1. CdMnSeTe [R-3m]: DFT-PBE (remark: doubtful: it relaxed to a cell whose proportions differ from the given one's by over 8%) net moment 1.2 μB/atom
2. ZnMn2O4 [Imma], +0.5% biaxial strain in the (001) plane: DFT-PBE net moment 0.3 μB/atom